PtLi7 (Fm-3m) (+2% biaxial strain in the (001) plane) was studied in r²SCAN (remark: doubtful), where its average volume per atom equals 15.5 Å3/atom.